First-principles data

Crystal & Symmetry & System & Theory & Remark & Result \\
\hline
As₈B₂Ga₅In & R3m & - & r²SCAN & - & lowest zone-centre optic mode frequency (negative when imaginary) 32.83 cm⁻¹ \\
CMgY₃ & Pm3̄m & uniaxially strained by +2% along [110] & SevenNet-0 (machine-learned potential) & without LO-TO splitting & maximum zone-center phonon frequency (no LO-TO splitting) 341 cm⁻¹ \\
CoGeN₂ & P6₃/mmc & - & r²SCAN & without LO-TO splitting & maximum zone-center phonon frequency (no LO-TO splitting) 731 cm⁻¹ \\
O₆PbRuSc₂ & R3 & - & HISS & - & computed electronic band gap 2.26 eV \\